r2SCAN+rVV10 gives the etch step (*O)2Si(CH3)2 + HF(g) + H2O(g) → (*O)SiF(CH3)2 + *OH + H2O(g) (HF breaking the Si-O back bond, with H2O as the proton's relay) on a-SiO$_2$ with 4.1 Si-CH$_3$ groups/nm² (at the Si that starts bonded to O at 1.64, O at 1.65, C at 1.84 and C at 1.85 Å, whose 1.65 Å bond breaks, 1.45 nm² cell) (remark: not checked against measurements; may include the release of crowding strain; one patch of a glass that a learned potential made; one site of one small amorphous model) a ΔE$_{rxn}$ with reactants and products at infinite separation of -0.70 eV and a ΔE (separated reactants → adsorbed products) of -0.95 eV.

RPBE//rev-vdW-DF2 predicts that the reaction Me-amd* + H2O* → HMe-amd* + OH* on Ni(111) (HMe-amd: N,N'-dimethylacetamidine, Me-amd: N,N'-dimethylacetamidinate) (remark: not checked against measurements) has a reaction energy at infinite separation of the adsorbed species of 0.29 eV.

RPBE//r2SCAN+rVV10 gives the etch step *RhBr + *Br → RhBr2(g) (the Rh is an adatom, and takes Br from the terrace) on Rh(111) with 4.0×10¹⁴ cm⁻² Br adsorbed on the terrace (0.99 nm² cell) (remark: not checked against measurements; another form of the site takes a further ligand with no barrier; its electronic state is in doubt; r2SCAN+rVV10's magnetism here may be an artefact; the open-shell product is less sure) a reaction energy including product desorption of 2.20 eV.

RPBE//rev-vdW-DF2 gives the reaction TiCl4* + Si* → TiCl3* + SiCl* on Si-terminated TiSi(210) (axes b < c < a) (remark: this method puts whole depositions too far uphill) a reaction energy at infinite separation of the adsorbed species of 0.05 eV.

RPBE//r2SCAN+rVV10 predicts that the reaction Si(nPr)Cl3 → SiC3H7Cl2* + Cl* (Si(nPr)Cl3 = trichloro(propyl)silane) on bare TiN(100) surface (1.16 nm² cell) (remark: not checked against measurements) has an adsorbed-product state energy with respect to the isolated reactants of -0.68 eV.

rev-vdW-DF2 gives the reaction SiH2CH3* → CH3* + SiH2* on Co/Si-terminated CoSi(100) (remark: not checked against measurements) a reaction energy at infinite separation of the adsorbed species of 0.24 eV.

optB88-vdW//rev-vdW-DF2 predicts that cyclo[CCH(O)CHCH$_2$CHCH]* → cyclo[CCH(O)CHCHCHCH]* + H* on Ir(211) (remark: not checked against measurements) has a reaction energy at infinite separation of the adsorbed species of -0.30 eV.

r2SCAN+rVV10 predicts that the reaction O-H* + HfCp2Cl2 → O-Hf(C5H5)2Cl* + HCl (HfCp2Cl2 = dichlorobis(cyclopentadienyl)hafnium) on amorphous Ta$_2$O$_5$ surface bearing 4.7 OH groups per nm² (1.27 nm² cell) (remark: not checked against measurements; one patch of a glass that a learned potential made; the slab has a lower form) has an adsorbed-product state energy with respect to the isolated reactants of -0.94 eV, a reaction energy between isolated reactants and isolated products of -0.52 eV, an overall energy change from isolated reactants to isolated products (with annealing of the surface) of -0.64 eV and a desorption energy of the gaseous by-product of 0.42 eV.

ωB97M-V//r2SCAN+rVV10 predicts that the reaction O-H* + Hf(MeCp)2Me2 → O-Hf(MeCp)2Me* + CH4 (Hf(MeCp)2Me2 = dimethylbis(methylcyclopentadienyl)hafnium) at a full inhibitor layer of (dimethylamino)trimethylsilane (bound by SiMe3(NMe2) + H* → SiC3H9* + C2H7N; 2.5 per nm²), less one molecule per cell, on amorphous HfO$_2$ surface bearing 6.7 OH groups per nm² (1.19 nm² cell) (remark: not checked against measurements; one patch of a glass that a learned potential made; other bonds change too) has an adsorbed-product state energy with respect to the isolated reactants of -2.70 eV and a reaction energy between isolated reactants and isolated products of -2.52 eV.

optB88-vdW//rev-vdW-DF2 gives the Si$_2$H$_6$* + Br* → SiH$_3$SiH$_2$* + HBr* step on the (111) surface of Mo (remark: not checked against measurements) a reaction energy at infinite separation of the adsorbed species of 1.05 eV.

RPBE//rev-vdW-DF2 predicts that the reaction SiH$_4$* + F* → SiH$_3$* + HF* on Ru/Si-terminated CsCl-type RuSi(110) (remark: not checked against measurements) has a reaction energy at infinite separation of the adsorbed species of 0.70 eV.

r2SCAN+rVV10//rev-vdW-DF2 predicts that the reaction SiHCl* → SiCl* + H* on Mo/Si-terminated tetragonal MoSi2(110) (remark: not checked against measurements) has a reaction energy at infinite separation of the adsorbed species of 0.12 eV.

rev-vdW-DF2 predicts that the dissociation of adsorbed NiHCl into adsorbed NiCl and H on the Al/Ni-terminated NiAl(110) surface (remark: this method puts whole depositions too far uphill) has a reaction energy at infinite separation of the adsorbed species of 0.12 eV.

r2SCAN+rVV10//rev-vdW-DF2 gives the reaction star-C4* → CCC* + C* on Al/Sc-terminated Al3Sc(111) (star-C4: three bare carbon atoms around a fourth) (remark: not checked against measurements; an adsorbed atom has sunk below the surface) a reaction energy at infinite separation of the adsorbed species of -0.30 eV.

optB88-vdW//rev-vdW-DF2 gives breakdown of CHC(C)C already adsorbed on ruthenium (10$\bar{1}$5) into CHCC* and adsorbed C (remark: not checked against measurements) a reaction energy at infinite separation of the adsorbed species of -1.16 eV.

HSE06-D3(BJ)//r2SCAN+rVV10 predicts that the reaction SiH2CH3* + H* → SiH2* + CH4(g) (elimination from an adsorbed fragment; the group's CH3 leaves with the other site's H) at two bonded surface atoms (Ge-SiH2CH3 and Ge-H) on otherwise passivated Si(110):H surface (1.25 nm² cell) (remark: not checked against measurements) has a reaction energy (to the separated products, at the best site found) of 1.40 eV.

rev-vdW-DF2//r2SCAN+rVV10 predicts that the reaction Ru(EtCp)2 → C14H17Ru* + H* (by C-H scission, and then H2O leaves to the gas, taking the surface's OH with it; Ru(EtCp)2 = bis(ethylcyclopentadienyl)ruthenium) on wurtzite CoO(0001) with 5.7 bridging OH per nm² (a model of cobalt's native oxide) (1.40 nm² cell) (remark: not checked against measurements; other bonds change too; this method nearly closes the oxide's gap) has an adsorbed-product state energy with respect to the isolated reactants of -0.70 eV, a reaction energy between isolated reactants and isolated products of 0.42 eV and a desorption energy of the gaseous by-product of 1.13 eV.

rev-vdW-DF2//r2SCAN+rVV10 predicts that the etch step *AlF + *F → AlF2(g) (the Al is an adatom, and takes F from the terrace) on Al(111) with 8.2×10¹⁴ cm⁻² F adsorbed on the terrace (1.10 nm² cell) (remark: not checked against measurements; other bonds change too; the initial surface has a lower form; the open-shell product is less sure) has a reaction energy including product desorption of 0.94 eV.

r2SCAN+rVV10//rev-vdW-DF2 predicts that the reaction Ta(CH3O)3* → Ta(CH3O)2* + CH3O* on Al-terminated Al3Ta(110) (remark: this method puts whole depositions too far uphill) has a reaction energy at infinite separation of the adsorbed species of 0.44 eV.

r2SCAN+rVV10//rev-vdW-DF2 gives splitting of adsorbed cyclo[CH(SiI$_3$)CHCHCHCH] into adsorbed Cp and adsorbed SiI$_3$ on the Si-terminated (10$\bar{1}$2) facet of TaSi$_2$ (remark: not checked against measurements) a reaction energy at infinite separation of the adsorbed species of -0.56 eV.

rev-vdW-DF2 gives the conversion of MoNI$_3$* and H* to MoNI$_2$* and HI* on the mixed Mo–N termination of β-Mo$_2$N(001) (remark: this method puts whole depositions too far uphill; the program warned about an electronic state) a reaction energy at infinite separation of the adsorbed species of 1.90 eV.

r2SCAN+rVV10 predicts that the reaction OH* + AcOH → OAc* + H2O (AcOH = acetic acid) on amorphous Al$_2$O$_3$ surface bearing 7.2 OH groups per nm² (1.11 nm² cell) (remark: not checked against measurements; one patch of a glass that a learned potential made; other bonds change too; the slab has a lower form) has a reaction energy between isolated reactants and isolated products of -0.63 eV and a desorption energy of the gaseous by-product of 0.39 eV.

HSE06-D3(BJ)//r2SCAN+rVV10 gives the reaction Pb (adatom) + Si (top layer) → Pb (top layer) + Si (adatom) (an adatom's exchange into the top layer) on clean Si(001)-2×1, strained by −1.5% in its plane (2.29 nm² cell) (remark: not checked against measurements) a reaction energy of 0.41 eV.

r2SCAN+rVV10 predicts that the etch step *WO2F + *F → WO2F2(g) (the W is an adatom, and takes F from the terrace) on W(110) with 3.5×10¹⁴ cm⁻² F adsorbed on the terrace (1.13 nm² cell) (remark: not checked against measurements; other bonds change too) has a reaction energy including product desorption of 4.51 eV, a ΔE to the adsorbed final state, prior to desorption of 0.12 eV and a product desorption energy of 4.39 eV.

r2SCAN+rVV10 predicts that the reaction B-N + H2 → B-H + H-N of one molecule with one B-N bond in amorphous sp²-bonded BN (at one 1.44 Å bond picked as typical, with the attacked B bonded to 3 N, and the leaving N to 3 B at angles of 110° and 119° to the bond) (remark: this method missed its lab check on reaction energies; the glass is a bond-switching model) has a reaction energy relative to the gas-phase molecule and the pristine glass (negative = exothermic) of 0.45 eV.

optB88-vdW//rev-vdW-DF2 predicts that the reaction Al(CH3CH(CH2)CH3)2(N(CH3)2)* → Al(CH3CH(CH2)CH3)(N(CH3)2)* + CH3CH(CH2)CH3* on Al-terminated Al3Ti(110) (remark: this method puts whole depositions too far uphill) has a reaction energy at infinite separation of the adsorbed species of -0.25 eV.

rev-vdW-DF2 predicts that the surface reaction Al(CH$_3$)I$_2$_ads → Al(CH$_3$)I_ads + I_ads on single-crystal Cu(111) (remark: this method puts whole depositions too far uphill; a bond is so stretched that an adsorbate may be little more than its pieces) has a reaction energy at infinite separation of the adsorbed species of 0.01 eV.

r2SCAN+rVV10//rev-vdW-DF2 predicts that the surface reaction CH$_3$C(O)O_ads → CH$_2$C(O)O_ads + H_ads on single-crystal Co(0001) (remark: not checked against measurements) has a reaction energy at infinite separation of the adsorbed species of 0.24 eV.

rev-vdW-DF2 gives the reaction CH2C(C)CH2* → CH2CC* + CH2* on Al-terminated θ-CuAl2(001) (remark: not checked against measurements; the surface itself rearranges) a reaction energy at infinite separation of the adsorbed species of 0.15 eV.

HSE06-D3(BJ)//r2SCAN+rVV10 gives the reaction N2(g) → N2* (addition to dangling bonds; one N atom bonds to each site) at two top atoms that surface each other across a trough (bare Si and bare C) on otherwise H-saturated 4H-SiC(11$\bar{2}$0) (1.07 nm² cell) (remark: not checked against measurements) an E(product) − E(separated reactants) of -0.62 eV.

RPBE//rev-vdW-DF2 predicts that cyclo[C(CH$_2$CH$_3$)(SiI$_3$)CHCHCHCH]* → cyclo[C(CH$_2$CH$_3$)(SiI$_2$)CHCHCHCH]* + I* on the Si-terminated (111) surface of NiSi$_2$ (remark: not checked against measurements) has a reaction energy at infinite separation of the adsorbed species of -0.84 eV.

r2SCAN on r2SCAN+rVV10 geometries predicts that the reaction P-O + HCl → P-Cl + H-O of one molecule with one P-O bond in phosphosilicate glass with one P to eight Si (modelled as Si32P4O74) (at one 1.58 Å bond picked for a low transition state, with the attacked P bonded to 4 O, and the leaving O to 1 P and 1 Si at an angle of 137° to the bond) (remark: the same calculation in r2SCAN+rVV10 missed its lab check on reaction energies; the glass is a bond-switching model) has a reaction energy relative to the gas-phase molecule and the pristine glass (negative = exothermic) of 0.24 eV.